Calculations on the HfSe$_3$ (001)/CaGe$_2$O$_5$ (10-1) heterojunction with r2SCAN+rVV10 with HSE06 band edges yield a valence band offset (HfSe$_3$ relative to CaGe$_2$O$_5$) of 1.03 eV and a conduction band offset (HfSe$_3$ relative to CaGe$_2$O$_5$) of -2.81 eV. Calculations on the tetragonal copper zinc germanium sulfide (001)/orthorhombic zinc germanium nitride (010) heterojunction with r2SCAN+rVV10 with HSE06 band edges yield a valence band offset (Cu$_2$ZnGeS$_4$ relative to ZnGeN$_2$) of 0.71 eV and a conduction band offset (Cu$_2$ZnGeS$_4$ relative to ZnGeN$_2$) of -0.89 eV. With r2SCAN+rVV10 with HSE06 band edges, we obtain for the cubic HfO$_2$ (111)/AgGaTe$_2$ (101) heterojunction a valence band offset (HfO$_2$ relative to AgGaTe$_2$) of -3.15 eV and a conduction band offset (HfO$_2$ relative to AgGaTe$_2$) of 1.23 eV. With r2SCAN+rVV10 with HSE06 band edges, we obtain for the AgGaSe$_2$ (103)/AgGaS$_2$ (103) heterojunction (remark: not checked against measurements) a valence band offset (AgGaSe$_2$ relative to AgGaS$_2$) of 0.49 eV and a conduction band offset (AgGaSe$_2$ relative to AgGaS$_2$) of -0.39 eV. Calculations on the BaS (100)/hexagonal MoTe$_2$ (0001) heterojunction with r2SCAN+rVV10 with HSE06 band edges yield a valence band offset (BaS relative to MoTe$_2$) of -0.02 eV and a conduction band offset (BaS relative to MoTe$_2$) of 1.83 eV. With r2SCAN+rVV10 with HSE06 band edges, we obtain for the MgGeAs$_2$ (110)/InGaP$_2$ (112) [zincblende (110)] heterojunction (remark: not checked against measurements) a valence band offset (MgGeAs$_2$ relative to InGaP$_2$) of 0.07 eV and a conduction band offset (MgGeAs$_2$ relative to InGaP$_2$) of -0.20 eV. Calculations on the ZnTe (110)/CuInTe$_2$ (110) heterojunction with HSE06 yield a valence band offset (ZnTe relative to CuInTe$_2$) of -0.42 eV. With r2SCAN+rVV10 with HSE06 band edges, we obtain for the Li$_3$N (10-10)/Nb$_2$Se$_9$ (010) heterojunction a valence band offset (Li$_3$N relative to Nb$_2$Se$_9$) of -0.37 eV and a conduction band offset (Li$_3$N relative to Nb$_2$Se$_9$) of 0.15 eV. With r2SCAN+rVV10 with HSE06 band edges, we obtain for the Ge$_2$Sb$_2$Te$_5$ (0001)/Ba$_4$Sb$_2$O (001) heterojunction a valence band offset (Ge$_2$Sb$_2$Te$_5$ relative to Ba$_4$Sb$_2$O) of -0.59 eV and a conduction band offset (Ge$_2$Sb$_2$Te$_5$ relative to Ba$_4$Sb$_2$O) of -1.22 eV. With r2SCAN+rVV10 with dielectric-dependent hybrid r2SCAN band edges, we obtain for I-42d ZnSnAs2(100) on P-4m2 AlGaAs2(001) [zincblende (100)], fit 4 (remark: not checked against measurements) a valence band offset (ZnSnAs$_2$ relative to AlGaAs$_2$) of 0.44 eV and a conduction band offset (ZnSnAs$_2$ relative to AlGaAs$_2$) of -0.79 eV. With r2SCAN+rVV10 with HSE06 band edges, we obtain for the Ge$_2$Sb$_2$Te$_5$ (0001)/cubic C (111) heterojunction a valence band offset (Ge$_2$Sb$_2$Te$_5$ relative to C) of 1.33 eV and a conduction band offset (Ge$_2$Sb$_2$Te$_5$ relative to C) of -3.64 eV. With r2SCAN+rVV10 with HSE06 band edges, we obtain for the Ge (110)/Sb$_2$Se$_3$ (100) heterojunction a valence band offset (Ge relative to Sb$_2$Se$_3$) of 1.11 eV and a conduction band offset (Ge relative to Sb$_2$Se$_3$) of 0.44 eV. With r2SCAN+rVV10 with HSE06 band edges, we obtain for the GaP (111)B/Pr$_2$O$_2$S (0001) heterojunction (remark: 4f levels left out) a valence band offset (GaP relative to Pr$_2$O$_2$S) of 0.87 eV and a conduction band offset (GaP relative to Pr$_2$O$_2$S) of -0.80 eV. Calculations on the LaCuOSe (100)/LaAsTe (001) heterojunction with r2SCAN+rVV10 with HSE06 band edges yield a valence band offset (LaCuOSe relative to LaAsTe) of -0.88 eV and a conduction band offset (LaCuOSe relative to LaAsTe) of 1.29 eV. Measurements on the interface of GaAs with ZnSe find a valence band offset of 1 eV (GaAs's edge is the higher, approximate value). With r2SCAN+rVV10 with HSE06 band edges, we obtain for F-43m GaAs(110) on F-43m ZnSe(110) a valence band offset (GaAs relative to ZnSe) of 1.03 eV. With r2SCAN+rVV10 with HSE06 band edges, we obtain for R3m BaTiO3(11-20) on R-3m CaCN2(11-20) a valence band offset (BaTiO$_3$ relative to CaCN$_2$) of -1.20 eV and a conduction band offset (BaTiO$_3$ relative to CaCN$_2$) of -2.39 eV. Calculations on Fm-3m SrO(100) on I4/mmm Bi2O2Te(112) with r2SCAN+rVV10 with HSE06 band edges yield a valence band offset (SrO relative to Bi$_2$O$_2$Te) of -1.84 eV. Calculations on the Sb$_2$AsS$_2$ (20-1)/InP (100) heterojunction with r2SCAN+rVV10 with HSE06 band edges yield a valence band offset (Sb$_2$AsS$_2$ relative to InP) of 0.30 eV and a conduction band offset (Sb$_2$AsS$_2$ relative to InP) of -0.47 eV. Calculations on the tetragonal PbTiO$_3$ (100)/Ag$_2$ZnSiS$_4$ (010) heterojunction with r2SCAN+rVV10 with HSE06 band edges yield a valence band offset (PbTiO$_3$ relative to Ag$_2$ZnSiS$_4$) of -0.54 eV and a conduction band offset (PbTiO$_3$ relative to Ag$_2$ZnSiS$_4$) of -0.66 eV. Measurements on the interface of InP with CdS find a valence band offset of 0.77 eV (in size, (100) face, crystalline CdS on InP(100), photoemission). With r2SCAN+rVV10, we obtain for the cubic CdS (110)/InP (110) heterojunction a valence band offset (CdS relative to InP) of -0.75 eV. With r2SCAN+rVV10 with HSE06 band edges, we obtain for the ZnGa$_2$S$_4$ (100)/HfO$_2$ (010) [Pbca] heterojunction a valence band offset (ZnGa$_2$S$_4$ relative to HfO$_2$) of 2.67 eV and a conduction band offset (ZnGa$_2$S$_4$ relative to HfO$_2$) of 0.23 eV. With HSE06, we obtain for the ZnSnAs$_2$ (100)/MgGeAs$_2$ (001) heterojunction (remark: not checked against measurements) a valence band offset (ZnSnAs$_2$ relative to MgGeAs$_2$) of 0.28 eV and a conduction band offset (ZnSnAs$_2$ relative to MgGeAs$_2$) of -0.58 eV. With r2SCAN+rVV10, we obtain for the CdGeAs$_2$ (100)/MgGeP$_2$ (001) heterojunction (remark: not checked against measurements) a valence band offset (CdGeAs$_2$ relative to MgGeP$_2$) of 0.60 eV and a conduction band offset (CdGeAs$_2$ relative to MgGeP$_2$) of -0.96 eV. With r2SCAN+rVV10 with HSE06 band edges, we obtain for I-42d AgGaS2(110) on P41212 SiO2(101) a valence band offset (AgGaS$_2$ relative to SiO$_2$) of 3.06 eV and a conduction band offset (AgGaS$_2$ relative to SiO$_2$) of -2.23 eV.